First-principles data

hexagonal Zr5Ti4Be12Te3 in P-62m | r2SCAN | max. atomic moment: 0.54 μ_B | magnetization: 0.00 T | spin polarization ratio at the Fermi energy (absolute value): 0.0 % | ferromagnetic stabilization energy relative to the lowest competing magnetic order: -13 meV per magnetic atom
orthorhombic MnFeSe2 in Ibam | r2SCAN | max. atomic moment: 4.08 μ_B | magnetization: 0.12 T | ferromagnetic stabilization energy relative to the lowest competing magnetic order: -303 meV per magnetic atom